With HSE06 ΔSCF on r²SCAN+rVV10 geometries, we obtain for a surface Hf atom (bonded to 5 O, and to O and C of the adsorbate; 0.8 Å below the adsorbate-free surface's top heavy atom) beside intact adsorbed CO2 on bare monoclinic HfO2(001) (coverage 0.95 per nm²) (remark: its lab check passed, but had no case like this; the surface is metastable, as it has a lower form; its calibration, in a metal, may not carry over; less sure for a transition metal in a compound) a Hf 4f7/2 core-level binding energy (CLBE, from the surface's pre-adsorption vacuum level, aligned to one measured peak) of 22.47 eV.